RPBE//r2SCAN+rVV10 predicts that the reaction O-Mn(EtCp)* + N2H4 → O-Mn(NHNH2)* + EtCpH (co-reactant's ligand exchange; following O-H* + Mn(EtCp)2 → O-Mn(EtCp)* + EtCpH; the grafted Mn is bonded to one O and one OH of the surface) on hydroxylated α-cristobalite SiO2(101) with 4.9 single silanols per nm² (A = 1.63 nm² per surface cell) (remark: not checked against measurements) has a reactant adsorption energy (negative if bound) of -0.38 eV, an energy of the separated products relative to the separated reactants of 0.27 eV, a ΔE_rxn from the separated reactants to the adsorbed products, prior to desorption of 0.25 eV and an E_des of the gaseous product of 0.02 eV.
RPBE//r2SCAN+rVV10 predicts that the etch step (*Ge)2(*GeF)GeF + MeOH(g) → (*Ge)2(*GeF)Ge(OCH3) + HF(g) (MeOH replacing F) on Ge(100)-(2×1), with one F on each dimer atom (1.28 nm² cell) (remark: not checked against measurements) has an E_ads of the reactant (negative if bound) of -0.10 eV, a ΔE_rxn with reactants and products at infinite separation of 0.17 eV, a ΔE (separated reactants → adsorbed products) of 0.05 eV and a desorption energy of the gas-phase product of 0.12 eV.
RPBE//r2SCAN+rVV10 predicts that the reaction SiH3(NiPr2) → SiH3* + NiPr2* (dissociative adsorption) on bare silicon (100) surface with p(2×2) buckled dimers (in-plane supercell area of 1.18 nm²) (remark: not checked against measurements) has an E_ads before reaction (negative = bound) of 0.44 eV and a ΔEr (separated reactants → product) at the best site found of -1.15 eV.